crystal  functional  remark  valence offset (film less substrate) [eV]  conduction offset (film less substrate) [eV]
rhombohedral MgPSe3(0001)/tetragonal CuInSe2(101) interface  r2SCAN+rVV10 with HSE06 band edges  -  -1.09  1.17
trigonal SnS2(0001)/hexagonal perovskite Ba5Ta4O15(0001) interface  r2SCAN+rVV10 with HSE06 band edges  -  -1.15  -3.21
cubic BaO(100)/tetragonal Sr2TiO4(001) interface  r2SCAN+rVV10 with HSE06 band edges  -  0.629  0.321
β-TeO3(0001)/rhombohedral Al2O3(0001) interface, lattice match 2  r2SCAN+rVV10 with HSE06 band edges  -  -0.205  -5.25
cubic CaS(100)/β-NaN3(01-12) interface  r2SCAN+rVV10 with HSE06 band edges  -  1.15  -0.690
orthorhombic NaAlF4(010)/orthorhombic BaZnF4(010) interface  r2SCAN+rVV10 with HSE06 band edges  -  -0.799  1.33
cubic NaCl(110)/monoclinic ScAl3N4(010) [wurtzite (11-20)] interface  r2SCAN+rVV10 with HSE06 band edges  -  -2.45  -0.808
cubic ZnS(110)/rhombohedral Bi2GeTe4(0001) interface  r2SCAN+rVV10 with HSE06 band edges  -  -1.34  1.72
cubic RbF(100)/cubic GaAs(100) interface  r2SCAN+rVV10 with HSE06 band edges  -  -5.14  1.29
cubic CaF2(111)/tetragonal CaMoO4(101) interface, lattice match 2  r2SCAN+rVV10 with HSE06 band edges  -  -2.23  2.44
hexagonal BeO(0001)A/antifluorite Li2O(111) interface  r2SCAN+rVV10 with HSE06 band edges  -  -1.18  1.74
rock-salt KF(100)/rhombohedral LiCoO2(10-14) interface  r2SCAN+rVV10 with HSE06 band edges  -  -2.86  1.29
rhombohedral LiTaO3(11-20)/tetragonal MnO2(100) interface  r2SCAN+rVV10 with HSE06 band edges  -  -1.15  2.31
rock-salt MgO(100)/tetragonal CuGaS2(110) interface  r2SCAN+rVV10 with HSE06 band edges  -  -1.48  3.03
tetragonal PrOI(001)/tetragonal CuInSe2(101) interface  r2SCAN+rVV10 with HSE06 band edges  4f levels left out  -1.16  2.42
trigonal MgCl2(0001)/cubic PbS(111) interface  r2SCAN+rVV10 with HSE06 band edges  -  -5.08  1.47